{"formula": "MgZrBi", "sg": "P4/nmm", "xc": "SG4", "remark": "without LO-TO splitting", "highest-frequency Γ mode without LO–TO splitting [cm-1]": 238}
{"formula": "Rh₃Li₂", "sg": "R3̄m", "xc": "MACE-MPA-0 (machine-learned potential)", "elastic modulus C44 [GPa]": 1.09, "Poisson's ratio (Voigt–Reuss–Hill average)": 0.389}
{"formula": "VSn₄S₁₀", "sg": "P3̄m1", "xc": "rev-vdW-DF2", "net magnetization [μ_B/atom]": 0.1}
{"formula": "MgHg₃S₂Se₂", "sg": "R3m", "xc": "PET-MAD-S 1.6 (machine-learned potential)", "ΔHf [eV atom⁻¹]": -0.4}
{"formula": "LuZrInAl", "sg": "P4mm", "xc": "PET-OMAD-S (machine-learned potential)", "isotropic shear modulus μ (Hill approximation) [GPa]": 44.60, "Hill-averaged Young's modulus [GPa]": 113.4, "elastic modulus C11 [GPa]": 127.7, "elastic modulus C12 [GPa]": 45.76, "elastic modulus C13 [GPa]": 66.79, "elastic modulus C33 [GPa]": 132.1}
{"formula": "famatinite Cu₃SbS₄", "case": "+1.6% uniaxial strain along [110]", "xc": "r2SCAN-L", "D(E) averaged from about 0.2 eV below to about 0.2 eV above EF [states/eV per atom]": 0.199}
{"formula": "MnMo", "sg": "P4/nmm", "xc": "r2SCAN", "remark": "not the ground state; doubtful", "D(E) averaged from about 0.2 eV below to about 0.2 eV above EF [states/eV per atom]": 0.866, "average band velocity magnitude at EF [10⁵ m/s]": 3.860, "near-EF spin polarization [%]": -16.28, "maximum local spin moment [μ_B]": 2.753}
{"formula": "CaWS₄", "sg": "P2/c", "xc": "PET-MAD-S 1.6 (machine-learned potential)", "mean atomic volume [Å^3/atom]": 22}
{"formula": "HfPtNi₄", "sg": "F4̄3m", "case": "+2.25% shear strain between [001] and [110]", "xc": "MS0", "D(E) averaged from about 0.2 eV below to about 0.2 eV above EF [states/eV per atom]": 0.819}
{"formula": "magnesium telluride", "sg": "P4₂/mnm", "xc": "r2SCAN", "strong-absorption onset (α = 10 μm⁻¹) [eV]": 3.888, "optical reflectivity at a wavelength of 589 nm [%]": 16.84, "real part of the complex refractive index at 589 nm": 2.392, "extinction coefficient at 589 nm": 0.000, "real part of the complex refractive index at 193 nm": 1.775, "extinction coefficient at 193 nm": 2.229}
{"formula": "Nb₂Sn₃Te₁₀", "sg": "C2/m", "xc": "HSE06+D3(BJ)", "theoretical band gap Eg [eV]": 0.0}
{"formula": "Rh₄AuMg₃", "sg": "P4/mmm", "xc": "BEEF-vdW", "theoretical band gap Eg [eV]": 0.0}